DFT results

gaseous fluorodimethylaluminium (AlMe2F), F atom (bonded to Al), molecule in vacuo / r²SCAN+rVV10 / r(F-Al): 1.66 Å